First-principles data

compound	symmetry	method	formation energy [eV atom⁻¹]	measured
MnO5SbTl	P1, No. 1	r²SCAN+U	-1.33	-
Cu2CdI4	I-42m	optB86b-vdW	-0.30	-
IrLa2Li	Fm-3m, No. 225	PBE	-0.36	-
CaCuN	P4_2/mmc, No. 131	r²SCAN+rVV10	-0.69	-
GeScTe	I4/mmm, No. 139	r²SCAN+rVV10	-0.87	-
O7S2Ti	P-3, No. 147	r2SCAN	-1.86	-
BrTe2	P4/nmm, No. 129	r²SCAN+rVV10	-0.11	BrTe2 (phase not stated): formation enthalpy -48.22 kJ/mol (298.15 K, e.m.f.)
B2CNi2Tm	I4/mmm, No. 139	r2SCAN	-0.58	-
O11Sb2Sr6	P1, No. 1	r2SCAN	-2.62	-
pyrite-type PtP2	Pa-3	r2SCAN	-0.79	-
Cu2ZnGeO4	Pc	r2SCAN	-1.16	-
half-Heusler IrSnTa	-	r2SCAN	-0.62	-
ZnTa2O6	P-31m	r2SCAN	-2.70	-
Al5GaGeMn3	Cmcm, No. 63	r2SCAN	-0.17	-
Br3TlZn	P2_12_12_1, No. 19	r²SCAN+rVV10	-0.99	-
KNdTe2	R-3m, No. 166	r²SCAN+rVV10	-1.68	-